DFT results

* Sn3O4 (space group P21/c), Cu substituting for Sn (6-fold site), 1 in 12: r²SCAN+rVV10 lattice constant a 7.874 Å, lattice constant b 4.742 Å, lattice constant c 5.778 Å, mean distance from the doped site to its 6 nearest neighbours 2.013 Å, change in volume per atom -4.849 %
* YCuS2 (space group P212121): r2SCAN lattice constant a 4.210 Å, lattice constant b 6.059 Å, lattice constant c 12.56 Å
* Na2B2Se7 (space group P-1), K dopant on a Na site (K_{Na}), substituted fraction x = 1/8: r2SCAN lattice constant a 6.813 Å, lattice constant b 8.242 Å, lattice constant c 11.12 Å, mean distance from the doped site to its 10 nearest neighbours 3.497 Å, change in volume per atom 1.346 %
* M'-YTaO4 (space group P2/c), Pb dopant on a Ta site (Pb_{Ta}), substituted fraction x = 1/4: r2SCAN lattice constant a 5.166 Å, lattice constant b 5.464 Å, lattice constant c 5.337 Å, mean distance from the doped site to its 6 nearest neighbours 2.188 Å, change in volume per atom 1.891 %
* Ga5Al3AsSb7 (space group Pmm2): r2SCAN lattice constant a 4.331 Å, lattice constant b 8.673 Å, lattice constant c 12.04 Å
* Sc5GaN6 (space group C2/m): r2SCAN lattice constant a 5.479 Å, lattice constant b 9.483 Å, lattice constant c 5.476 Å, density 4.688 g/cm³, mean distance to the nearest neighbour 2.225 Å, β of the conventional cell 109.5 °
* Cu2HgGeS3Se (space group Cm), As dopant on a Se site (As_{Se}), substituted fraction x = 1/4: r2SCAN lattice constant a 7.904 Å, lattice constant b 7.854 Å, lattice constant c 6.613 Å, mean distance from the doped site to its 4 nearest neighbours 2.400 Å, change in volume per atom -0.094 %
* Sr4CdInSn2 (space group Pmm2): r2SCAN lattice constant a 4.739 Å, lattice constant b 4.888 Å, lattice constant c 12.29 Å, density 4.755 g/cm³, mean distance to the nearest neighbour 3.230 Å, mean distance from Sn to its 2 nearest neighbours 2.955 Å
* V3Cu2 (space group I4/mmm): r2SCAN lattice constant a 3.013 Å, lattice constant c 13.82 Å, density 7.411 g/cm³, mean distance to the nearest neighbour 2.516 Å, shortest distance between two atoms 2.481 Å
* PbZrO3 (space group Imma), Cu dopant on a Pb site (Cu_{Pb}), substituted fraction x = 1/8: r2SCAN lattice constant a 5.854 Å, lattice constant b 8.143 Å, lattice constant c 5.823 Å, mean distance from the doped site to its 5 nearest neighbours 2.353 Å, change in volume per atom -1.929 %
* AlB2-type YSi2, Sn dopant on a Si site (Sn_{Si}), substituted fraction x = 1/16: r2SCAN lattice constant a 4.132 Å, lattice constant c 4.004 Å, mean distance from the doped site to its 3 nearest neighbours 2.576 Å, change in volume per atom 3.111 %
* La3LuO6 (space group R-3), Se substituting for O (site 1 of 2), 1 in 24: HSE06 lattice constant a 10.10 Å, lattice constant c 11.86 Å, mean distance from the doped site to its 4 nearest neighbours 2.923 Å, change in volume per atom 1.388 %